formula; space group; case; theory; result
SeTeV; P-3m1; using the SnTeSe cell parameters; HSE06; largest atomic spin magnetic moment 2.001 μB
Pb2SeTe; -; sheet; sX-LDA; computed band gap 1.18 eV